First-principles data

Crystal	System	Functional	Remark	Base-10 logarithm of the reaction probability per incident gas molecule at 300 °C, if not blocked by the layer
reaction IrCp(CO)2* → IrCp(CO)* + CO* on Ir(111) precovered with 5.6 NH per nm²	1.61 nm² cell	harmonic transition-state theory on rev-vdW-DF2	this method missed its lab check on clean surfaces' barriers; the layer has a lower arrangement that the search missed; counts from the reactant's rearranged layer; the top may be too high, as its layer is in a higher form than the reactant's; the search may have missed a lower arrangement of the layer; may be too fast, as any rise to the separated fragments isn't counted	0.0
reaction Co(tmeda)Cl2* → Co(tmeda)Cl* + Cl* on Co/Si-terminated CoSi(100) precovered with 10.2 H per nm²	1.56 nm² cell, tmeda: tetramethylethylenediamine	harmonic transition-state theory on RPBE//rev-vdW-DF2	may be too fast, as any rise to the separated fragments isn't counted	-21.8
HCOOH(ads) → COOH(ads) + H(ads) on Ru(10-15) at a CO precoverage of 8.9 nm⁻²	1.35 nm² cell	harmonic transition-state theory on optB88-vdW//rev-vdW-DF2	the same calculation in rev-vdW-DF2 missed its lab check on clean surfaces' barriers; the barrier may be too high, as the path starts above the reactants' lowest state; the layer rearranges into a higher form than its reference, and a lower one may exist; the search may have missed a lower arrangement of the layer; any barrier to entering the layer is left out	-1.6
the reaction Rh(acac)(cod)* → Rh(cod)* + acac* on Rh(211) precovered with 11.2 H per nm²	1.78 nm² cell, acac: acetylacetonate, cod: 1,5-cyclooctadiene	harmonic transition-state theory on r2SCAN+rVV10//rev-vdW-DF2	the same calculation in rev-vdW-DF2 missed its lab check on clean surfaces' barriers; any barrier to entering the layer is left out; only an estimate, as no saddle converged; the slab's lower magnetic state isn't used; may be too fast, as any rise to the separated fragments isn't counted	0.0